DFT results

Bi1 F12 K6 (R3̄, no. 148) by r²SCAN => density of states at the Fermi level with spin-orbit coupling 0.64 per eV per atom